trimethylsilylated α-cristobalite SiO2(101) (2.4 OSiMe3/nm², 2.4 OH/nm²), C atom (in C5H2F6O2; bonded to 2 C and O) of reacted hexafluoroacetylacetone (enol) (turned into C6H5F6O2 (with CH3 from the slab, on Si)), at a coverage of 0.61/nm² by r2SCAN ΔSCF on r2SCAN+rVV10 geometries (remark: not checked against measurements; one of several forms of this termination; other products may be lower) -> change in carbon 1s binding energy from that of carbon bonded to O and 2 C in gaseous hexafluoroacetylacetone at heavy-atom distances of 1.23, 1.43 and 1.54 Å -2.66 eV, initial-state part of the C 1s shift (relative to C bonded to O and 2 C in gaseous Hhfac, 1.23, 1.43 and 1.54 Å from its heavy neighbours) -1.85 eV, final-state (screening) part of the C 1s shift (relative to C bonded to O and 2 C in gaseous Hhfac, 1.23, 1.43 and 1.54 Å from its heavy neighbours) -0.81 eV
bare Mo(110) surface, C atom (in C2H5; bonded to 2 H and C, and to 3 Mo of the surface) of reacted GaEt3 (split into C4H10Ga (on Mo) and C2H5 (on Mo)), at a coverage of 0.89/nm² by RPBE ΔSCF on r2SCAN+rVV10 geometries (remark: not checked against measurements; other products may be lower) -> core-level C 1s binding-energy shift (relative to C bonded to 2 H, C and Ga in gaseous GaEt3, after adding the adsorbate-free surface's work function) -0.36 eV
amorphous HfO2 surface at a coverage of 6.7 OH per nm², C atom (in C5HF6O2; bonded to 3 F and C; one of 2 alike) of reacted hexafluoroacetylacetone (enol) (split into C5HF6O2 (on Hf) and H (on O)), at a coverage of 0.84/nm² by PBEsol ΔSCF on r2SCAN+rVV10 geometries (remark: not checked against measurements; one small patch, and a learned potential made the glass; other products may be lower) -> C 1s CLS (reference: C in gas-phase Hhfac, bonded to 3 F and C, heavy-neighbour distances 1.34, 1.34, 1.34, 1.52 Å) -2.26 eV
hydroxylated α-Al2O3(0001), with 15.3 bridging OH per nm², C atom (bonded to 3 H and N; one of 4 alike) of intact adsorbed Zr(NEtMe)4, coverage 0.73 per nm² by HSE06 ΔSCF on r2SCAN+rVV10 geometries (remark: not checked against measurements) -> C 1s binding energy minus that of C bonded to 3 H and N in gas-phase Zr(NEtMe)4 -1.19 eV
(2×2)-O/Ru(0001) (0.25 ML, hcp hollow), C atom (in C2H6ClSi; bonded to 3 H and Si; one of 2 alike) of reacted SiMe2Cl2 (split into C2H6ClSi (on O and Ru) and Cl (on Ru)), at a coverage of 0.99/nm² by RPBE ΔSCF on r2SCAN+rVV10 geometries (remark: not checked against measurements; other products may be lower; the hole is probably overscreened in this small cell) -> core-level C 1s binding-energy shift (relative to C bonded to 3 H and Si in gaseous SiMe2Cl2, after adding the adsorbate-free surface's work function) -0.92 eV